DFT results

Cr1 Cs1 F7 Mn1 (C2), temperature: 300 by Boltzmann equation in r²SCAN+U (remark: without scattering by spins) → orientation-averaged phonon thermal conductivity at T = 300 K from r²SCAN+U Boltzmann transport calculations 1.50 W/(m K), lattice thermal conductivity κl along the lowest-conductivity direction, calculated with r²SCAN+U at 300 K 0.74 W/(m K), ratio of the largest to the smallest principal lattice thermal conductivity at 300 K in r2SCAN with a Hubbard U correction 2.6
Cl3 F12 In2 P3 (R3) by HSE06 → computed Eg^dir 5.37 eV
K1 Nb1 O3 (Amm2) by r²SCAN+rVV10 → total magnetic moment per atom 0.00 μ_B/atom
K1 Mg2 S2 Sc1 Se2 (P-3m1) by r2SCAN → average volume per atom 24.4 Å3/atom
Ga2GeTe (Pmc21) by HSE06 → computed Eg 0.90 eV
Zn2Sn2As3P (C2), (010) surface by r²SCAN+rVV10 → surface energy per unit area 0.95 J m-2
Bi4 Ge1 Se7 (P-3m1) by Meep, on r²SCAN with the gap of HSE06 → WGP ER (λ = 248 nm) 18.9 dB, TM transmittance of the wire-grid polarizer at 248 nm 52 %
Hg4 Nb3 O10 Sr2 (Cmmm) by r²SCAN+rVV10 → energy width ΔE of the transparent range above the lowest plasmon resonance 0.00 eV, spectral width of the hyperbolic region 0.31 eV, chroma C* 21, color coordinate L* 67, red–green coordinate a* -8, yellowness (b*) 20
Ac1 Hg2 (Imma) by linear response in r²SCAN → λep (r2SCAN) 1.10
BAsO3 (Pna21), gap: HSE06, wavelength: 355, thickness: 500 by r2SCAN → computed Kane energy parameter of the lowest vertical band-to-band transition 0.39 eV
Cu1 N2 P1(112) surface (I-42d) by r2SCAN (remark: may be polar) → surface energy per unit area 1.63 J m-2
Ba1 La2 N6 (I4/mmm) by r2SCAN → mass per unit volume 5.88 g/cm3, decomposition energy (negative if stable) 101 meV atom⁻¹, cohesive energy 5.11 eV/atom, D(EF) 0.32 per eV per atom
ordered LiZnIn0.5Ga2.5As4(010) surface (Pmm2) by r²SCAN+rVV10 → surface energy per unit area 0.78 J m-2
Cl6 Sn1 Ti1 (R-3) by r²SCAN+rVV10 → K0 27 GPa
Al1 C1 N1 Si1 (P3m1) by PBEsol → mass per unit volume 3.23 g/cm3, decomposition energy (negative if stable) 34 meV atom⁻¹
Au2 Y1 (I4/mmm) by r2SCAN → computed Eg 0.00 eV